{"compound": "Zn2GeO4", "space_group": "I-42d", "method": "PBEsol", "absorption edge at α = 10 μm⁻¹ [eV]": 3.392, "reflectivity R(λ = 589 nm) [%]": 14.33, "index of refraction at 589 nm": 2.195, "extinction coefficient κ (λ = 589 nm)": 0.202, "index of refraction at 193 nm": 2.062, "extinction coefficient κ (λ = 193 nm)": 0.483, "measured": "Zn2GeO4 (hexagonal, R-3): refractive index 1.802 (at 589 nm, along c)"}
{"compound": "ZrTiW2Si8", "space_group": "C222", "system": "neutral Ti-on-Si antisite (next to 5 Si, 1 Ti, 3 W and 1 Zr), 24-atom cell", "method": "PBEsol", "density of states within about 0.4 eV of the Fermi energy [states/eV per atom]": 0.366}
{"compound": "monoclinic Ti2ZnO", "space_group": "#11", "system": "neutral N_i center, calculated in a cell of 32 atoms", "method": "r²SCAN", "density of states within about 0.4 eV of the Fermi energy [states/eV per atom]": 0.615}
{"compound": "monoclinic Sn3GeSi2", "space_group": "#8", "method": "PBEsol", "density of states within about 0.4 eV of the Fermi energy [states/eV per atom]": 0.096}
{"compound": "Na3BrI2", "space_group": "Immm", "system": "neutral Na vacancy (site 2 of 2), 30-atom cell", "method": "HSE06", "calculated max. energy gap near EF [eV]": 4.448, "calculated ε(lowest unoccupied) − ε(highest occupied) [eV]": 0.023, "highest spin moment of any atom [μB]": 0.207}
{"compound": "orthorhombic Au2Al", "space_group": "#36", "system": "neutral V_Au center (10-fold site), calculated in a cell of 36 atoms", "method": "optPBE-vdW", "density of states within about 0.4 eV of the Fermi energy [states/eV per atom]": 0.302}
{"compound": "rhombohedral YLuSc2O6", "space_group": "#146", "system": "neutral Sc_Lu center, 40-atom cell, μi = μi(pure element)", "method": "optB88-vdW", "remark": "doubtful: it includes the strain energy of another functional's geometry", "defect formation energy [eV]": 0.08}
{"compound": "Cu2ZrS3", "system": "neutral V_S center (next to 2 Cu and 2 Zr) in a sheet, calculated in a cell of 36 atoms", "method": "LDA", "CBM depth below vacuum [eV]": 4.93}
{"compound": "hexagonal Ag5Se (10-10) surface", "space_group": "#189", "system": "4.4 Å thick film", "method": "AM05", "work function φ [eV]": 3.99}
{"compound": "hexagonal Hf4GeC2Bi (11-20) surface", "space_group": "#187", "system": "8.3 Å thick film", "method": "HSE06", "remark": "doubtful: it includes the strain energy of another functional's geometry", "surface energy γ [J/m2]": 1.88}
{"compound": "orthorhombic In3Al2PAs4 (100) surface", "space_group": "#44", "system": "6.2 Å thick film", "method": "r²SCAN+D3(BJ)", "VBM depth below vacuum [eV]": 5.26}
{"compound": "tetragonal Ir2PdGa3 (101) surface", "space_group": "#123", "system": "14.0 Å thick film", "method": "MACE-MPA-0 (machine-learned potential)", "surface energy γ [J/m2]": 1.50}